With r2SCAN, we obtain for a Ga atom (bonded to 5 O at 1.81 to 2.30 Å) (the lower in coupling of 2 such) in amorphous Ga₂O₃ (defect-free quenched configuration #1) (remark: such values missed their lab check; a learned potential made the glass) a nuclear quadrupole coupling constant C_Q of ⁷¹Ga of -23.9 MHz and an asymmetry parameter η of the electric field gradient tensor of 0.58.

Calculations on a Ga atom (with a share of the trapped electrons; neighbours O at 1.88, 1.88, 1.90, 2.07 and 2.09 Å; nearest metal In at 2.93 Å; 2.24 Å from the defect) at an O vacancy (charge 0; the missing O was bonded to 3 In and 1 Ga; nearest metals In at 1.7 Å, In at 2.2 Å, Ga at 2.2 Å, In at 2.3 Å and Ga at 3.5 Å) in amorphous InGaZnO₄ with r2SCAN (remark: such values missed their lab check; a learned potential made the glass; it may ionize in a larger cell) yield a nuclear quadrupole coupling constant C_Q of ⁷¹Ga of -19.5 MHz and an asymmetry parameter η of the electric field gradient tensor of 0.58.

Calculations on a Ga atom (bonded to 5 O at 1.88 to 1.99 Å) in amorphous Ga-Zn-O with Ga:Zn = 5:1 (defect-free quenched configuration #1) with LAK on r2SCAN geometries (remark: such values missed their lab check; a learned potential made the glass) yield a nuclear quadrupole coupling constant C_Q of ⁷¹Ga of 12.0 MHz.

With HSE06 on r2SCAN geometries, we obtain for a Ga atom (bonded to 4 O at 1.81 to 1.88 Å) (the lower in coupling of 2 such) in In-Ga-Zn oxide (amorphous, 1:3:2 metal atomic ratio) (defect-free quenched configuration #7) (remark: such values missed their lab check; a learned potential made the glass) a nuclear quadrupole coupling constant C_Q of ⁷¹Ga of -13.1 MHz.

With r2SCAN, we obtain for a Ga atom (with a share of the trapped electrons; neighbours O at 1.83, 1.87 and 1.91 Å; nearest metal Ga at 2.64 Å; 1.58 Å from the defect) at an O vacancy (charge 0; the missing O was bonded to 1 In and 2 Ga; nearest metals Ga at 1.6 Å, Ga at 1.6 Å, In at 2.1 Å, Zn at 3.2 Å and In at 3.2 Å) in In-Ga-Zn oxide (amorphous, 2:1:1 metal atomic ratio) (remark: such values missed their lab check; a learned potential made the glass) a nuclear quadrupole coupling constant C_Q of ⁷¹Ga of -11.7 MHz and an asymmetry parameter η of the electric field gradient tensor of 0.43.

Calculations on a Ga atom (with a share of the trapped electrons; neighbours O at 1.83, 1.85 and 1.92 Å; nearest metal Zn at 2.51 Å; 1.6 Å from the defect) at an O vacancy holding one H (charge -1; as H on metal; the missing O was bonded to 2 Ga and 2 Zn; nearest metals Ga at 1.5 Å, Ga at 1.6 Å, Zn at 1.9 Å, Zn at 2.4 Å and Zn at 2.9 Å) in amorphous Ga-Zn-O with Ga:Zn = 1:1 with r2SCAN (remark: such values missed their lab check; a learned potential made the glass; metals trap two of the electrons, and in HSE06 such forms are almost never as stable as charge +1) yield a nuclear quadrupole coupling constant C_Q of ⁷¹Ga of 19.3 MHz and an asymmetry parameter η of the electric field gradient tensor of 0.45.

Calculations on a Ga atom (bonded to 4 O at 1.81 to 1.87 Å) in amorphous In-Ga-Zn oxide (In:Ga:Zn = 3:2:1) (defect-free, quenched sample 1) with HSE06 on r2SCAN geometries (remark: such values missed their lab check; a learned potential made the glass) yield a nuclear quadrupole coupling constant C_Q of ⁷¹Ga of -16.2 MHz.

With HSE06 on r2SCAN geometries, we obtain for a Ga atom (bonded to 4 O; 3.57 Å from the defect) at an O vacancy holding one H (charge -1; as H on metal; the missing O was bonded to 1 In and 3 Ga; nearest metals In at 2.0 Å, Ga at 2.1 Å, Ga at 2.2 Å, Ga at 2.4 Å and Ga at 3.2 Å) in amorphous In-Ga-O with In:Ga = 1:2 (remark: such values missed their lab check; a learned potential made the glass; metals trap two of the electrons, and in HSE06 such forms are almost never as stable as charge +1) a nuclear quadrupole coupling constant C_Q of ⁷¹Ga of 17.1 MHz.

Calculations on a Ga atom (bonded to 4 O; 3.45 Å from the defect) at interstitial H (charge -1; as a hydroxyl; nearest metals Zn at 2.5 Å, Zn at 2.6 Å, Ga at 2.9 Å, In at 3.4 Å and Ga at 3.5 Å) in In-Ga-Zn oxide (amorphous, 1:1:2 metal atomic ratio) with r2SCAN (remark: such values missed their lab check; a learned potential made the glass; metals trap two of the electrons, and in HSE06 such forms are almost never as stable as charge +1) yield a nuclear quadrupole coupling constant C_Q of ⁷¹Ga of 9.4 MHz and an asymmetry parameter η of the electric field gradient tensor of 0.85.

With LAK on r2SCAN geometries, we obtain for a Ga atom (bonded to 4 O at 1.82 to 1.87 Å) in In-Ga-Zn oxide (amorphous, 1:2:1 metal atomic ratio) (defect-free quenched configuration #1) (remark: such values missed their lab check; a learned potential made the glass; the sign means little, as η is near 1) a nuclear quadrupole coupling constant C_Q of ⁷¹Ga of -13.4 MHz.

With LAK on r2SCAN geometries, we obtain for a Ga atom (bonded to 4 O at 1.83 to 1.90 Å) (the higher in coupling of 2 such) in amorphous In-Ga-Zn oxide (In:Ga:Zn = 3:1:2) (defect-free, quenched sample 7) (remark: such values missed their lab check; a learned potential made the glass) a nuclear quadrupole coupling constant C_Q of ⁷¹Ga of 18.8 MHz.

With HSE06 on r2SCAN geometries, we obtain for a Ga atom (bonded to 5 O at 1.86 to 2.06 Å) in In-Ga-Zn oxide (amorphous, 2:1:2 metal atomic ratio) (defect-free quenched configuration #3) (remark: such values missed their lab check; a learned potential made the glass) a nuclear quadrupole coupling constant C_Q of ⁷¹Ga of -13.1 MHz.

With HSE06 on r2SCAN geometries, we obtain for a Ga atom (bonded to 4 O and 1 H; to 5 O without the defect; 1.83 Å from the defect) at an O vacancy holding two H (charge +2; as one H on metal and a hydroxyl; the missing O was bonded to 3 Ga; nearest metals Ga at 1.6 Å, Ga at 2.0 Å, Ga at 2.3 Å, Zn at 3.1 Å and Ga at 3.2 Å) in amorphous Ga-Zn-O with Ga:Zn = 2:1 (remark: such values missed their lab check; a learned potential made the glass) a nuclear quadrupole coupling constant C_Q of ⁷¹Ga of 23.0 MHz.

Calculations on a Ga atom (bonded to 5 O at 1.88 to 2.11 Å) in amorphous In-Ga-Zn oxide (In:Ga:Zn = 4:1:1) (defect-free, quenched sample 3) with LAK on r2SCAN geometries (remark: such values missed their lab check; a learned potential made the glass; the sign means little, as η is near 1) yield a nuclear quadrupole coupling constant C_Q of ⁷¹Ga of -6.2 MHz.

Calculations on a Ga atom (bonded to 4 O; 3.23 Å from the defect) at an O vacancy holding one H (charge -1; as H on metal; the missing O was bonded to 2 In and 1 Ga; nearest metals In at 1.4 Å, In at 1.9 Å, Ga at 2.2 Å, In at 3.4 Å and In at 3.4 Å) in amorphous In-Ga oxide (In:Ga = 2:1) with HSE06 on r2SCAN geometries (remark: such values missed their lab check; a learned potential made the glass; metals trap two of the electrons, and in HSE06 such forms are almost never as stable as charge +1) yield a nuclear quadrupole coupling constant C_Q of ⁷¹Ga of 22.9 MHz.

Calculations on a Ga atom (bonded to 4 O at 1.80 to 1.88 Å) (the higher in coupling of 2 such) in amorphous In-Ga oxide (In:Ga = 1:5) (defect-free, quenched sample 1) with r2SCAN with semicore states (remark: such values missed their lab check; a learned potential made the glass) yield a nuclear quadrupole coupling constant C_Q of ⁷¹Ga of -17.5 MHz.

Calculations on a Ga atom (bonded to 5 O; 3.92 Å from the defect) at an O vacancy holding two H (charge +2; as one H on metal and a hydroxyl; the missing O was bonded to 1 In and 2 Ga; nearest metals Ga at 1.6 Å, Ga at 2.0 Å, In at 2.6 Å, Ga at 3.2 Å and Ga at 3.3 Å) in In-Ga-Zn oxide (amorphous, 1:4:1 metal atomic ratio) with HSE06 on r2SCAN geometries (remark: such values missed their lab check; a learned potential made the glass) yield a nuclear quadrupole coupling constant C_Q of ⁷¹Ga of -10.2 MHz.